Ga2AlPAs2 (I-4m2) by HSE06@PBE => calculated smallest direct gap 2.151 eV
germania (C2/m) by HSE06+D3(BJ)-ATM => calculated widest gap near the Fermi level 3.182 eV, calculated gap between filled and empty levels 3.182 eV [measured: GeO2 (amorphous): optical gap 5.6 eV (absorption edge, fused glass)]
bismuth oxyselenide (I4/mmm), (100)-oriented surface, film thickness 7.9 Å by DFT (PBE) => mean distance to the nearest neighbour 2.323 Å, distance between the film's outermost nuclei 6.217 Å, shortest distance between two atoms 2.113 Å
InO₄ScZn (R3m) by HSE06 hybrid DFT => calculated band gap 3.50 eV
Br₄PbSn (C2/m), freestanding sheet, 1 ML by rev-vdW-DF2 => electron affinity 4.42 eV
iron monoaluminide (Pm3̄m), (110)-oriented surface, film thickness 6.1 Å by DFT (PBE) => work function 4.70 eV
AgCuTi₂ (P4mm), (110)-oriented surface, film thickness 8.9 Å by DFT (PBE) => density of states within about 0.2 eV of the Fermi level 0.883 states/eV per atom
Ag₆As₅Ca₆P (P6̄) by DFT-LDA (remark: doubtful: it includes the strain energy of another functional's geometry) => formation energy -0.86 eV/atom